DFT results

Calculations on Sc$_{3}$HfZr$_{2}$Ni$_{6}$ (C2/m, monoclinic) (-1% isotropic strain within the (001) plane) with r²SCAN yield a longest distance from Hf to its first shell of neighbours of 2.725 Å and a strain normal to the (001) plane of 1.189 %.
Calculations on ordered Hf$_{0.5}$Zr$_{0.5}$O$_{2}$ (I-4m2, tetragonal) with r²SCAN (remark: doubtful: two programs disagree under PBEsol) yield a longest distance from Hf to its first shell of neighbours of 2.115 Å.
Calculations on ordered YHf$_{0.5}$Ti$_{1.5}$Ir$_{2}$ (C222, orthorhombic) with r²SCAN yield a longest distance from Hf to its first shell of neighbours of 2.614 Å.
Calculations on cotunnite hafnia (uniaxially strained by -3% along [010]) with r²SCAN yield a longest distance from Hf to its first shell of neighbours of 2.501 Å and a mean transverse strain of 0.771 %.
Calculations on MgHfAg$_{4}$ (Cmmm, orthorhombic) (at 6 GPa) with r²SCAN yield a longest distance from Hf to its first shell of neighbours of 2.936 Å and a change in volume of -4.837 %.
With r2SCAN+D3(BJ), we obtain for HfVI$_{6}$ (C2/m, monoclinic) (+1.5% isotropic strain within the (0001) plane) a longest distance from Hf to its first shell of neighbours of 2.843 Å and a strain normal to the (0001) plane of -0.188 %.
With r2SCAN+D3(BJ), we obtain for Hf$_{2}$ZrS$_{2}$Se$_{4}$ (C2/m, monoclinic) (-2% isotropic strain within the (001) plane) a longest distance from Hf to its first shell of neighbours of 2.663 Å and a strain normal to the (001) plane of 1.375 %.
Calculations on Ca2HfZrSbP3 (Pm) (at 1 GPa) with r²SCAN yield a longest distance from Hf to its first shell of neighbours of 2.873 Å and a change in volume of -1.262 %.
Calculations on HfZr$_{2}$N (C2, monoclinic) (uniaxially strained by +1% along [100]) with r²SCAN yield a longest distance from Hf to its first shell of neighbours of 2.247 Å and a mean transverse strain of -0.294 %.
With r²SCAN, we obtain for Cu2CdHfSe2Te2 (Fmm2) a longest distance from Hf to its first shell of neighbours of 2.738 Å.
Calculations on Hf$_{2}$N$_{2}$S (Immm, orthorhombic) with GGA-PBEsol yield a longest distance from Hf to its first shell of neighbours of 2.129 Å.
With r²SCAN, we obtain for Hf3TiIr4 (Imm2) (-0.5% biaxial strain in the (100) plane) a longest distance from Hf to its first shell of neighbours of 3.507 Å and a strain normal to the (100) plane of 0.333 %.
Calculations on HfZrNiS$_{4}$ (Cm, monoclinic) (-1% isotropic strain within the (001) plane) with r²SCAN yield a longest distance from Hf to its first shell of neighbours of 2.907 Å and a strain normal to the (001) plane of 0.598 %.
With r²SCAN, we obtain for ScHfZr$_{3}$ (Cm, monoclinic) (+2.4% isotropic strain within the (001) plane) a longest distance from Hf to its first shell of neighbours of 3.270 Å and a strain normal to the (001) plane of -2.425 %.
With r2SCAN+D3(BJ), we obtain for ordered Hf$_{0.5}$Zr$_{0.5}$SeTe (C2/m, monoclinic) (-2.4% isotropic strain within the (100) plane) a longest distance from Hf to its first shell of neighbours of 2.856 Å and a strain normal to the (100) plane of 1.076 %.
With r²SCAN, we obtain for HfMoGe (Pnma, orthorhombic) a longest distance from Hf to its first shell of neighbours of 3.130 Å.
Calculations on Hf3S4Te2 (C2/m) (+1% biaxial strain in the (100) plane) with rVV10 yield a longest distance from Hf to its first shell of neighbours of 2.888 Å and a strain normal to the (100) plane of -1.029 %.
With HSE06+D3, we obtain for Hf$_{2}$ZrSSe$_{5}$ (Cm, monoclinic) (-1% isotropic strain within the (001) plane) a longest distance from Hf to its first shell of neighbours of 2.659 Å and a strain normal to the (001) plane of 0.265 %.
Calculations on ordered Hf$_{0.5}$Ti$_{0.5}$Se$_{2}$ (P2/m, monoclinic) (at 2 GPa) with r2SCAN+D3(BJ) yield a longest distance from Hf to its first shell of neighbours of 2.633 Å and a change in volume of -5.165 %.
Calculations on Hf2TiCoV4Ge4 (Amm2) (at 10 GPa) with r²SCAN yield a longest distance from Hf to its first shell of neighbours of 2.609 Å and a change in volume of -5.773 %.
Calculations on HfIrCu (Cmcm, orthorhombic) with r²SCAN yield a longest distance from Hf to its first shell of neighbours of 3.355 Å.